DFT results

Within DFT-r2SCAN, Ca2CuSn6 [Amm2] is found to have a calculated electronic band gap Eg with SOC included of 0.00 eV.
AcAsHRu [P4/nmm] was studied in DFT-r2SCAN, where its calculated electronic band gap Eg with SOC included equals 0.00 eV.
Li2AuSn [F-43m] was studied in DFT-r2SCAN, where its calculated electronic band gap Eg with SOC included equals 0.00 eV.
MnPt3 [I4/mmm] was studied in DFT-r2SCAN, where its calculated electronic band gap Eg with SOC included equals 0.00 eV.
La2MgPt2 [P4/mbm] was studied in DFT-r2SCAN, where its calculated electronic band gap Eg with SOC included equals 0.00 eV.
Within DFT-HSE06, Th2C2S [C2/c] is found to have a calculated electronic band gap Eg with SOC included of 0.00 eV.
Within DFT-r2SCAN, Ca3Ir2Ga3 [Pnma] is found to have a calculated electronic band gap Eg with SOC included of 0.00 eV.
Within DFT-HSE06, AsTeY [Pnma] is found to have a calculated electronic band gap Eg with SOC included of 0.00 eV.